Compound & Symmetry & System & Theory & Remark & Energy of substitution [eV] \\
\hline
Sn2Ge2STe3 & R3m & In substituting for Sn (3-fold site), 1 in 8 & r2SCAN & - & -0.14 \\
RuIrCuAl & P4mm & Ag substituting for Cu, 1 in 8 & PBEsol & - & 0.76 \\
Mo$_{2}$Zn$_{3}$O$_{9}$ & P2$_{1}$/m & Hf$_{\mathrm{Mo}}$ center (site 2 of 2), sublattice concentration 1/4 & r2SCAN & doubtful & 1.27 \\
Ga$_{3}$PdSc$_{4}$ & Pmm2 & Ta$_{\mathrm{Sc}}$ center (next to 7 Ga), sublattice concentration 1/16 & PET-MAD-S 1.6 (machine-learned potential) & - & 1.26 \\
Cr3Si & Pm-3n & Pd substituting for Si, 1 in 8 & r2SCAN & - & 2.52 \\
Sn$_{3}$Rh$_{4}$As & Pm & Pt$_{\mathrm{Rh}}$ center (next to 1 As, 2 Rh and 5 Sn), sublattice concentration 1/16 & PBEsol & - & -0.22 \\
Sr2AuAg3Al4 & C222 & Sn substituting for Al (site 2 of 3), 1 in 12 & optB88-vdW & doubtful: it includes the strain energy of another functional's geometry & 0.08 \\
V$_{2}$Sc$_{2}$O$_{7}$ & C2/m & Mn$_{\mathrm{Sc}}$ center, sublattice concentration 1/6 & LDA & doubtful: it includes the strain energy of another functional's geometry & 4.92 \\
MoOCl$_{4}$ & I4 & N$_{\mathrm{O}}$ center, sublattice concentration 1/4 & r²SCAN+rVV10 & - & 4.33 \\
AuPdRhZr & Pmmm & Zn$_{\mathrm{Pd}}$ center, sublattice concentration 1/8 & PET-OMat-S (machine-learned potential) & - & 1.08 \\
MgSe$_{2}$Te$_{6}$Zn$_{7}$ & Cm, No. 8 & B substituting for Zn (site 6 of 7), substituted fraction x = 1/14 & HSE06 & - & 4.14 \\
Al$_{2}$Ga$_{4}$P$_{3}$Sb$_{3}$ & P3m1 & In$_{\mathrm{Ga}}$ center (site 4 of 4), sublattice concentration 1/12 & mBEEF & doubtful: it includes the strain energy of another functional's geometry & -0.06 \\
Ni$_{7}$Co$_{2}$Fe$_{3}$ & Pm & Ag$_{\mathrm{Ni}}$ center (site 3 of 4), sublattice concentration 1/14 & HSE06 & doubtful: it includes the strain energy of another functional's geometry & 1.57 \\
V$_{2}$Ti$_{2}$ZrN$_{5}$ & R-3m & F$_{\mathrm{N}}$ center (next to 6 V), sublattice concentration 1/20 & r2SCAN & doubtful: the cells may be in different spin or electronic states, so their differences needn't come from the stated change & -2.67 \\
Ga$_{2}$PdY$_{3}$Mg$_{3}$ & P31m & La$_{\mathrm{Y}}$ center, sublattice concentration 1/9 & r²SCAN+D3(BJ)-ATM & - & 0.33 \\
stannite Cu2CdSnS4 & I-42m & V substituting for Cd, 1 in 4 & HSE06 & doubtful: it includes the strain energy of another functional's geometry & 1.05 \\
M-type TaYO$_{4}$ & - & Ge$_{\mathrm{Ta}}$ center, sublattice concentration 1/4 & r²SCAN+D3(BJ) & doubtful: it includes the strain energy of another functional's geometry & 6.94 \\
NbPtSi & Pnma & Co substituting for Pt, 1 in 8 & HSE06 & doubtful: it includes the strain energy of another functional's geometry & 1.02 \\
ZnCd$_{2}$S$_{3}$ & P6$_{3}$mc & Hg$_{\mathrm{Zn}}$ center, sublattice concentration 1/6 & MACE-MPA-0 (machine-learned potential) & - & 1.12 \\
RhBa$_{4}$O$_{6}$ & I4/mmm & Sr$_{\mathrm{Ba}}$ center (6-fold site), sublattice concentration 1/12 & HSE06 & - & -0.14 \\
Al$_{3}$Sc$_{5}$ & C2/m & Ga$_{\mathrm{Al}}$ center (next to 12 Sc), sublattice concentration 1/12 & r2SCAN & - & -0.32 \\
FeSi-type RuSi & P2$_{1}$3 & Ni$_{\mathrm{Si}}$ center, sublattice concentration 1/16 & PBEsol & - & 2.25 \\
SnPbS$_{2}$ & R-3m & Cu$_{\mathrm{Sn}}$ center, sublattice concentration 1/8 & PET-OMat-S (machine-learned potential) & - & 0.86 \\
AlGa$_{4}$Ir & I4/mcm & Li$_{\mathrm{Ga}}$ center, sublattice concentration 1/16 & r²SCAN+D3(BJ)-ATM & doubtful: it includes the strain energy of another functional's geometry & -0.12 \\